Simulation summary

We ran HSE06 on HfY4N5 (I4/m, no. 87) and found that its calculated band gap is 0.00 eV.
We ran rev-vdW-DF2 on PtVTiS6 (Cm, no. 8) (on the lattice of TiVPtSe6) (remark: doubtful: so small a gap may close between the k-points) and found that its calculated band gap is 0.01 eV.
When Zn4Cu2La3 (C2/m, no. 12) (+2.4% shear strain between [100] and [010]) is calculated with r2SCAN+D3(BJ)-ATM, the calculated band gap is 0.00 eV.
When PdNiPtSi2 (Pmc21) is calculated with HSE06, the calculated band gap is 0.00 eV.